[r²SCAN] amorphous InGaZnO4, Ga atom (bonded to 4 O; 2.96 Å from the defect) at interstitial H (charge -1; as H on metal; nearest metals Zn at 1.6 Å, In at 1.9 Å, Zn at 2.6 Å, Ga at 3.0 Å and In at 3.3 Å) (remark: such values missed their lab check; a learned potential made the glass; usually not the lowest form at this charge): C_Q(⁷¹Ga) = 15.6 MHz, quadrupolar asymmetry parameter η_Q = 0.48
[HSE06] O vacancy in a stack of monoclinic HfO2(010) sandwiched between W(110) electrodes, in monoclinic HfO2, 6.3 Å from the outermost electrode layer at interface 1, site with 3 Hf nearest neighbours, areal density 9.4×10¹³ cm⁻² (remark: one site in one model): stable charge state for E_F at the electrode Fermi level = 1 e, Bader charge transfer from defect to electrode, in electrons gained by the electrode = 0.26, smallest Hf-Hf separation across the vacancy = 3.44 Å
[ωB97X-D3(BJ)] gaseous HfH(vinyl)3⁺, doublet, rearranged, cation of: hydridotrivinylhafnium: minimum Hf-C distance = 2.140 Å
[r2SCAN+rVV10] GaN, layered hexagonal, buckling suppressed by constraint, Yb dopant on 4.17% of cation sites, cell and ions relaxed to zero stress, single Ga46Yb2N48 SQS cell (remark: not checked against measurements): a = 3.329 Å, c = 4.697 Å
[rev-vdW-DF2//r2SCAN+rVV10] bare Ru(0001), reaction HCOOH → CHO2* + H* (by C-H scission), 1.01 nm² cell (remark: r2SCAN+rVV10 missed its lab check on barriers; a lower path may exist; the saddle may be that of another motion): reaction barrier from the adsorbed state = 0.35 eV, ΔE‡ relative to the separated reactants = -0.48 eV
[DD-RSH-CAM + a hydrogenic model with r2SCAN's band mass] GeSi3 (P-4m2, #115), B_Ge defect, alloy with an ordered atomic arrangement (remark: this method missed its lab check): (0/−) acceptor level above the valence band = 0.03 eV, (0/−) acceptor level below the conduction band = 0.87 eV
[HSE06] monoclinic HfO2 (P21/c, #14), C_O-F_O pair, charge +2, spin 1/2, on the O site with 3 Hf at a mean 2.08 Å and the O site with 3 Hf at a mean 2.08 Å, about C1 symmetry, nucleus: O with 4 Hf at 2.09 to 2.23 Å, 2.68 Å from the atom with the most spin: p-orbital spin population in the atom's PAW sphere = 0.008 electrons
[RPBE//PBE0-D3(BJ)] the gas-phase reaction NbH3Cp2 → NbH3Cp + Cp (remark: not checked against measurements): molar reaction enthalpy at 298 K = 385.2 kJ mol⁻¹
[rev-vdW-DF2] the reaction TiI2* → TiI* + I* on Al-terminated Al3Ti(110) (remark: this method puts whole depositions too far uphill): surface reaction energy ΔE, each adsorbate in its own cell = 0.56 eV
[HSE06 on r2SCAN geometries] amorphous 1:3:2 indium-gallium-zinc oxide, O atom (bonded to 1 In and 2 Ga; 3.07 Å from the defect) at interstitial H (charge -1; as a hydroxyl; nearest metals Ga at 2.4 Å, In at 2.7 Å, In at 2.8 Å, Ga at 3.1 Å and Zn at 3.4 Å) (remark: such values missed their lab check; a learned potential made the glass; metals trap two of the electrons, and in HSE06 such forms are almost never as stable as charge +1): C_Q(¹⁷O) = 5.71 MHz
[PBE0-D3(BJ)//ωB97X-D3(BJ)] gas-phase ion-pair formation e⁻ + In(Me-amd) → In⁺ + Me-amd⁻ + e⁻, Me-amd: N,N'-dimethylacetamidinato (remark: not checked against measurements): thermochemical threshold E_th(0 K) = 7.38 eV
[PBE0-D3(BJ)/SMD//B3LYP-D4] aqueous-phase reaction GeH(GeH3)(SiH3)-GeH3 + HF2⁻ (Ge–Ge cleavage, SiGe cluster model), 3 additional explicit water molecules, 1 M etchant, direct pathway without adduct formation (remark: this method missed its lab check; the change with temperature is unreliable; ωB97M-V's barriers for Ge and SiGe are far above those from measured etch rates): log10 k (Eyring, per bond, k in s⁻¹, 80 °C, 1 M etchant) = -12.3